Q: What does RPBE-D3//r2SCAN+rVV10 give for α-cristobalite SiO₂(101) with 4.9 F per nm² and adsorbed XeF₂ (adsorbed as the whole molecule, 0.61 per square nanometre) (remark: not checked against measurements)?
A: The binding energy to the surface (negative if bound) is -0.24 eV.